Crystal  Space group  Method  Energy relative to the P3m1 phase [meV/atom]
SiC  P63/mmc  PET-OMat-S (machine-learned potential)  787.0
CuAu-ordered In0.5Ga0.5Sb  -  GGA-PBEsol  -15.36